DFT results

At the SevenNet-0 (machine-learned potential) level, Cr substituting for Mg in Mg3N2 (Ia-3) (1 in 24) shows a substitution energy of 0.81 eV.

At the mBEEF level, tin at the bismuth position (Sn_Bi) in Pd3AuBi2Sb6 (R-3) (1 in 8) (remark: doubtful: it includes the strain energy of another functional's geometry) shows a substitution energy of -0.15 eV.

At the PBEsol level, Pb substituting for Ir in IrCuAl2 (Cmme) (1 in 8) (remark: doubtful: two programs disagree under PBEsol) shows a substitution energy of 6.41 eV.

According to r2SCAN, copper at the gold position (Cu_Au) in Pd3AuZn4 (P4/mmm) (1 in 4) has a substitution energy of 0.31 eV.

According to PBEsol, Pb substituting for Mo in MoP (P3m1) (1 in 18) has a substitution energy of 6.07 eV.

At the mBEEF level, arsenic at the tellurium position (As_Te) (site 2 of 4) in ordered Hf0.5Ti0.5Te2 (P-3m1) (1 in 24) (remark: doubtful: it includes the strain energy of another functional's geometry) shows a substitution energy of 0.74 eV.

At the HSE06 level, cadmium at the zinc position (Cd_Zn) in SrNiCuZn (R3m) (1 in 8) (remark: doubtful: it includes the strain energy of another functional's geometry) shows a substitution energy of 0.37 eV.

According to HSE06, lead at the aluminum position (Pb_Al) in perovskite Ti3AlC (1 in 8) has a substitution energy of 0.88 eV.

According to LDA, antimony at the cobalt position (Sb_Co) in L12 TaCo3 (1 in 24) (remark: doubtful: it includes the strain energy of another functional's geometry) has a substitution energy of 1.31 eV.

At the r2SCAN level, Pt substituting for Ag in LaYAg2 (Fm-3m) (1 in 16) shows a substitution energy of -2.01 eV.

At the r2SCAN level, Te substituting for Cl in Rb2KRhCl6 (P-3m1) (1 in 18) shows a substitution energy of 2.66 eV.

At the r2SCAN level, silver at the silicon position (Ag_Si) in C40 CrSi2 (1 in 18) (remark: doubtful: a missing or small moment may come from starting with too little spin, or none) shows a substitution energy of 3.01 eV.

At the rVV10 level, antimony at the selenium position (Sb_Se) (site 3 of 4) in ordered TiW0.5Mo0.5Se4 (Imm2) (1 in 16) shows a substitution energy of 1.77 eV.

At the PBEsol level, oxygen at the chlorine position (O_Cl) in K2SCl6 (Fm-3m) (1 in 24) shows a substitution energy of -0.27 eV.

According to r2SCAN+rVV10, bismuth at the selenium position (Bi_Se) in NbW3S7Se (P3m1) (1 in 4) (remark: doubtful: it includes the strain energy of another functional's geometry) has a substitution energy of 1.00 eV.

At the LDA level, Hf substituting for Ca (next to 4 As and 6 Pt) in CaPtAs (Pmc21) (1 in 8) (remark: doubtful: it includes the strain energy of another functional's geometry) shows a substitution energy of 0.81 eV.